Formula & Space group & System & Theory & Remark & Result \\
\hline
Ni$_2$SiO$_4$ & Fd-3m, No. 227 & uniaxial ε_[111] = -1.5%, ε$_⊥$ = 0 & PBEsol+DMFT & - & largest long-lived d-shell local moment in the paramagnetic state 1.875 Bohr magnetons; largest instantaneous d-shell magnetic moment 1.908 Bohr magnetons \\
CrC & Fm-3m, No. 225 & -3% (001) biaxial strain & r2SCAN & doubtful & lowest q = 0 optical phonon frequency ν$_{opt}$ (minus sign if imaginary) 335.6 cm-1 \\
VSn$_2$ & P6$_4$22, No. 181 & - & PBEsol & - & density ρ 8.383 g/cc; average nearest-neighbour interatomic distance 2.849 Å; lattice parameter a 5.212 Å; unit cell dimension c 7.284 Å; avg. NN distance at the V site (10 neighbors) 2.945 Å \\
TaNb$_3$N$_4$ & C2/m, No. 12 & - & r2SCAN & - & density ρ 10.05 g/cc; average nearest-neighbour interatomic distance 2.203 Å; lattice parameter a 10.28 Å; b-axis length 5.929 Å; unit cell dimension c 7.595 Å; β (conventional cell) 132.6 ° \\